compound; space group; case; method; result
AlTa6Sb; Pm-3; -; DFT (PBEsol); density of states within about 0.2 eV of the Fermi level 1.156 states/eV per atom
GaAlN2; P3m1; +1% biaxial strain in the (0001) plane; DFT (PBE); electron effective mass 0.26 m_e
Al8P2As3Sb3; P3m1; -; DFT (PBE); "density 3.574 g/cm³; mean distance to the nearest neighbour 2.500 Å; lattice constant a 4.132 Å; lattice constant c 27.27 Å; mean distance from the Al site to its 4 nearest neighbours 2.542 Å"
LiMgPdCd; F-43m; -; DFT (PBE); "elastic constant C44 46.16 GPa; Poisson's ratio (Hill average) 0.343"
ZnCd2MgSe4; P3m1; -; DFT (PBEsol); theoretical smallest direct gap 0.838 eV
ordered Sn0.125Si0.875; P3m1; -2% (0001) biaxial strain; GFN1-xTB (tight binding); "density of states within about 0.2 eV of the Fermi level 0.132 states/eV per atom; energy relative to the unstrained cell 9.852 meV/atom; mean in-plane stress, positive in tension -3.216 GPa"
In2Zn2MgO6; R3m; -; TPSS; theoretical smallest direct gap 1.035 eV
defect chalcopyrite Ga2ZnSe4; -; +2% biaxial strain parallel to (001), zero out-of-plane strain; DFT (PBEsol); "lowest optical phonon at the zone centre (negative if imaginary) 76.76 cm⁻¹; mean electronic relative permittivity 7.853; long-wavelength refractive index (mean over directions) 2.802"